PBE gives A15 Ta3Si (+1.5% uniaxial strain along [110]) an average DOS within approximately ±0.2 eV of the Fermi level of 1.076 states/eV per atom, a strain energy of 2.262 meV/atom and a σ_uniaxial (tensile > 0) of 2.953 GPa. r2SCAN+rVV10 predicts that hexagonal MoNbTe4 (space group #187) has an average DOS within approximately ±0.2 eV of the Fermi level of 0.526 states/eV per atom.